orthorhombic barium lanthanum telluride Ba₃LaTe₄ (space group Cmmm) was studied in r2SCAN+rVV10, where its centroid of the occupied Te 5s PDOS (EF = 0) equals -11.69 eV, its per-atom electron population of the occupied Te(5p) states equals 5.1 and its centroid of the occupied Te 5p PDOS (EF = 0) equals -3.39 eV.